diamond-cubic Ge (space group Fd$\bar{3}$m, cubic), substitutional Sn dopant next to a substitutional Bi dopant, at the measured lattice, charge +1, atom: Ge with 3 Ge at 2.43 to 2.44 Å and 1 Bi at 2.67 Å, 2.7 Å from the defect | r²SCAN | Bader charge of Ge (ground state): -0.01 e | change in the Bader charge of Ge (from the perfect crystal): -0.01 e